DFT results

[DFT-r2SCAN] RuIr5 (space group P4/mmm): permittivity at 633 nm (ε1) = -23, permittivity at 633 nm (ε2) = 39
[DFT-r2SCAN] Li3 Pu1 Se6 Ti2 (space group C2/m): mean Bader charge (Li) = 0.90 e, mean Bader charge (Pu) = 1.67 e, mean Bader charge (Ti) = 1.62 e, mean Bader charge (Se) = -1.27 e